First-principles data

| Crystal | Space group | System | Method | Remark | Surface energy [J m⁻²] |
|---|---|---|---|---|---|
| Zr3Hf6O(001) surface | Cmc2_1 | - | r2SCAN | - | 1.96 |
| SnHf4N3(0001) surface | P6_3/mmc | - | r2SCAN | - | 1.41 |
| NaTa3N5 | Cmcm | (010) surface | r2SCAN | - | 1.04 |
| Ti7GeO16(10-1) surface | Pc | - | r2SCAN | - | 1.16 |
| BeZn11Mg4S16(100) surface | I-42m | - | r2SCAN | - | 0.93 |
| In3AuMg6(10-2) surface | P2_1/m | - | r2SCAN | - | 0.70 |
| La2BaO4(311) surface | Fd-3m | - | r2SCAN | - | 0.83 |
| TaNi2Ru | Cmcm | (001) surface | r2SCAN | - | 2.57 |
| Re2Pr3O9(10-1) surface | P-1 | - | r2SCAN | - | 1.16 |
| Tl2Pd2Sr(013) surface | Pnma | - | r2SCAN | - | 0.67 |
| Tb5PbTe4(001) surface | I4/m | - | r²SCAN+rVV10 | - | 0.64 |
| V6MnGa | R-3m | (0001) surface | r2SCAN | - | 2.48 |
| Ru2TiGe | Fm-3m | (311) surface | r²SCAN+rVV10 | - | 3.20 |
| neodymium gallium borate(10-11) surface | R32 | - | r2SCAN | - | 0.89 |
| Cd2Rh3Ni(21-31) surface | R-3m | no spin | r2SCAN | - | 1.67 |
| pavonite (Bi3AgS5) | - | (11-1) surface plane | r²SCAN+rVV10 | - | 0.50 |
| V3Ta2Si(20-21) surface | P6_3/mmc | - | r2SCAN | - | 2.75 |
| Heusler GaHfCo2(110) surface | - | - | r2SCAN | - | 2.17 |
| TiZr2Mg2(001) surface | I4/mmm | - | r2SCAN | - | 0.95 |
| Al2Pd5Y(114) surface | I4/mmm | - | r2SCAN | - | 1.57 |
| Sn7MnBa24O40(112) surface | I-4 | - | r2SCAN | - | 0.63 |
| ScTe | P63/mmc | (20-23) surface | r2SCAN | perhaps lowered by a distortion | 0.69 |
| Ga7Sr2Li(113) surface | P-4m2 | - | r2SCAN | - | 0.83 |
| Al3Sr3N5(-111) surface | P-1 | - | r2SCAN | - | 1.18 |